Calculated properties

| Formula | Symmetry | System | Functional | Remark | Total-energy difference E − E(ordered I4/mmm) [meV atom⁻¹] |
|---|---|---|---|---|---|
| Fe5 Mn1 Ni2 | P4/mmm, #123 | - | SOGGA | doubtful: it includes the strain energy of another functional's geometry | 15.43 |
| Mo2 Nb1 W5 | P4/mmm, #123 | - | MS-B86bl | doubtful: it includes the strain energy of another functional's geometry | 1.286 |
| Ge1 Sc4 Se3 | P2/c, #13 | - | OFR2 | doubtful: it includes the strain energy of another functional's geometry | 3.429 |
| NaAcPb2S4 | Cmme | - | HSE | - | 23.75 |
| PtRhNiAl3 | P4mm | - | HISS | doubtful: it includes the strain energy of another functional's geometry | 7.212 |
| Au2 Cu1 | Cmmm, #65 | - | PET-MAD-S 1.6 (machine-learned potential) | - | 27.66 |
| Sc2TiN3 | Cmmm | - | r²SCAN | doubtful | 4.956 |
| Al1 Nb1 W2 | P4/mmm, #123 | P4/mmm ordering, 33% unlike pairs | HSE | doubtful: it includes the strain energy of another functional's geometry | -109.3 |
| Yb4SiSe3 | Pmmm | - | GGA-PBEsol | - | -4.553 |
| Co1 Mn1 Ti6 | Cmmm, #65 | - | DFT-LDA | doubtful: it includes the strain energy of another functional's geometry | -6.985 |
| In4 S3 Si1 | Pmmm, #47 | - | r²SCAN | doubtful | 8.096 |
| Bi3 La4 Te1 | Pmmm, #47 | - | HSE | doubtful: it includes the strain energy of another functional's geometry | 2.523 |
| Au2 Co1 Ni1 Sn8 | Pmmm, #47 | - | MACE-MPA-0 (machine-learned potential) | - | -0.099 |